Calculated properties

Task: estimate the PBEsol result for NbMnFeGa (P-43m) (remark: without LO-TO splitting).
Answer: highest phonon wavenumber at q = 0 (without LO–TO splitting) 283 cm^-1

Q: What does SevenNet-l3i5 (machine-learned potential) give for Fe5B2Pb (I4/mcm)?
A: The formation energy from the elements is -0.04 eV per atom.

Task: estimate the PBEsol result for ordered Sc2Al0.5In0.5Si2 (P4/m) (strained +6.75% in shear between [110] and [001]).
Answer: density of electronic states g(E) within roughly 0.2 eV on either side of the Fermi level 0.372 states/eV per atom, strain energy 23.65 meV/atom and shear stress τ 6.368 GPa

Q: What does r²SCAN give for ZrSiC2 (Pmc21)?
A: The mass density is 4.595 g/cm^3, the ⟨d_NN⟩ is 1.953 angstrom, the unit cell dimension a is 3.350 angstrom, the lattice constant b is 6.209 angstrom, the cell length c is 4.981 angstrom and the mean Zr-site bond distance (CN = 4) is 2.209 angstrom.